[HSE06 on r2SCAN+rVV10 geometries] layered h-GaN (constrained flat) with 18.8 cat.% Zn and charge-compensating nitrogen vacancies (6.25% of N sites), stress-free, one quasi-random Ga39Zn9N45 cell (remark: this method missed its lab check): calculated band gap (counting any defect levels) = 1.42 eV
[HSE06 hybrid DFT] Zn/O co-substituted wurtzite GaN (8.33% of cation sites Zn, 8.33% of anion sites O), stress-free, one quasi-random Ga44Zn4N44O4 cell (remark: this method missed its lab check): calculated band gap (counting any defect levels) = 2.99 eV
[HSE06 on r2SCAN+rVV10 geometries] Ti-doped antipolar orthorhombic Pbca HfO2 with 6.25% of the cation sites occupied by Ti, clamped to the polar phase's (111) plane at -1% biaxial strain, in its own lowest orientation, one quasi-random Hf30Ti2O64 cell (remark: not checked against measurements): calculated band gap (counting any defect levels) = 4.75 eV
[DFT-LDA] tetragonal (P42/nmc) HfO2 with Sr on 9.38% of the cation sites and compensating vacancies on 4.69% of the O sites, stress-free, one quasi-random Hf29Sr3O61 cell (remark: not checked against measurements; the tetragonal cell is distorted, and is tetragonal only on average): calculated band gap (counting any defect levels) = 4.15 eV
[r2SCAN+rVV10] h-BN-like ZnO with 16.7% Mg substitution on the cation sublattice, layers constrained to be planar, clamped to the wurtzite phase's (0001) plane at +3% biaxial strain, one quasi-random Zn40Mg8O48 cell (remark: the same calculation in HSE06 missed its lab check): calculated band gap (counting any defect levels) = 1.93 eV
[DFT (PBEsol)] monoclinic ZrO2, space group P21/c, doped with aluminum (12.5% of cation sites) and containing 3.12% compensating oxygen vacancies, stress-free, one quasi-random Zr28Al4O62 cell (remark: not checked against measurements): calculated band gap (counting any defect levels) = 3.63 eV
[DD-PBE0 on r2SCAN+rVV10 geometries] perovskite CaZrO3, (001) film at -1% biaxial strain, space group P21/m (remark: not checked against measurements): calculated band gap = 6.09 eV
[HSE06 on r2SCAN+rVV10 geometries] anatase TiO2 with 1 Si for Ti in 8 formula units, (001) film at +2% biaxial strain, space group P-42m (remark: not checked against measurements): calculated band gap = 3.24 eV